monoclinic perovskite bismuth scandium oxide, Sc_Bi by DFT-HSE06 → (2-/0) defect level above the top of the valence band 3.65 eV, (2-/0) defect level below the bottom of the conduction band 0.24 eV
CdMgSeTe (R3m, No. 160), N_Te by r2SCAN+rVV10 with HSE06 band edges → (-/0) defect level above the top of the valence band 0.11 eV, (-/0) defect level below the bottom of the conduction band 1.72 eV
NiAs-type baria (P63/mmc, No. 194), C_O by DFT-HSE06 → (0/+) defect level above the top of the valence band 2.12 eV, (0/+) defect level below the bottom of the conduction band 1.68 eV, (-/0) defect level above the top of the valence band 2.80 eV, (-/0) defect level below the bottom of the conduction band 1.01 eV, (2-/-) defect level above the top of the valence band 3.51 eV, (2-/-) defect level below the bottom of the conduction band 0.30 eV
BBiS4Sn (P21, No. 4), Sb_Sn by DFT-HSE06 → (-/+) defect level above the top of the valence band 1.50 eV, (-/+) defect level below the bottom of the conduction band 0.56 eV
AgBi3O10P2 (P1, No. 1), Sn_Bi, site 1a at 0.18 0.59 0.07 by DD-RSH-CAM → (-/+) defect level above the top of the valence band 2.55 eV, (-/+) defect level below the bottom of the conduction band 2.51 eV
Ge3Si13 (P1, No. 1), Va_Si, site 1a at 0.5 0.56 0.81 by DD-RSH-CAM (remark: further charges may be stable) → (0/+) defect level above the top of the valence band 0.33 eV, (0/+) defect level below the bottom of the conduction band 0.71 eV, (-/0) defect level above the top of the valence band 0.68 eV, (-/0) defect level below the bottom of the conduction band 0.36 eV
N2S3Y4 (Pnnm, No. 58), S_i by DFT-HSE06 (remark: further charges may be stable) → (2-/0) defect level above the top of the valence band 1.42 eV, (2-/0) defect level below the bottom of the conduction band 0.71 eV
Al3GaP4 (P-43m, No. 215), P_Ga by r2SCAN with HSE06 band edges → (+/2+) defect level above the top of the valence band 1.14 eV, (+/2+) defect level below the bottom of the conduction band 1.18 eV, (0/+) defect level above the top of the valence band 1.54 eV, (0/+) defect level below the bottom of the conduction band 0.78 eV, (-/0) defect level above the top of the valence band 2.14 eV, (-/0) defect level below the bottom of the conduction band 0.18 eV
MgO6Sr2Te (C2/m, No. 12), Va_O, site 8j at 0.02 0.26 0.28 by DFT-HSE06 (remark: further charges may be stable) → (+/2+) defect level above the top of the valence band 2.06 eV, (+/2+) defect level below the bottom of the conduction band 2.52 eV, (0/+) defect level above the top of the valence band 2.17 eV, (0/+) defect level below the bottom of the conduction band 2.41 eV
Nb2S9 (P-1), P on S's site, site 2i at 0.01 0.58 0.79 by DFT-HSE06 (remark: further charges may be stable) → (-/0) defect level above the top of the valence band 0.77 eV, (-/0) defect level below the bottom of the conduction band 1.27 eV
S3SeZr2 (C2/m, No. 12), F_Se by DD-RSH-CAM → (0/+) defect level above the top of the valence band 1.49 eV, (0/+) defect level below the bottom of the conduction band 0.01 eV
Al2GeO4F2 (Pnma), F vacancy by r2SCAN with HSE06 band edges (remark: further charges may be stable) → (0/+) defect level above the top of the valence band 5.39 eV, (0/+) defect level below the bottom of the conduction band 1.08 eV, (-/0) defect level above the top of the valence band 5.80 eV, (-/0) defect level below the bottom of the conduction band 0.66 eV
AsCdInS (R3m, No. 160), Ni_In by DFT-HSE06 → (-/0) defect level above the top of the valence band 0.26 eV, (-/0) defect level below the bottom of the conduction band 0.65 eV
TiS2 (R-3m), Cl on S's site by DFT-HSE06 → (0/+) defect level above the top of the valence band 0.66 eV, (0/+) defect level below the bottom of the conduction band 0.00 eV
Br7Nb3S (P3m1, No. 156), Te_Br, site 3d at 0.83 0.17 0.73 by DFT-HSE06 → (-/0) defect level above the top of the valence band 1.01 eV, (-/0) defect level below the bottom of the conduction band 0.60 eV
LaSbSrTe (R3m, No. 160), Sb_Te by r2SCAN+rVV10 with HSE06 band edges → (-/0) defect level above the top of the valence band 0.03 eV, (-/0) defect level below the bottom of the conduction band 0.89 eV